First-principles data

Crystal	Case	Theory	Remark	Electron affinity χ [eV]
ordered In0.5Ga0.5S0.5Se0.5	atomically thin sheet	vdW-DF2	doubtful	4.32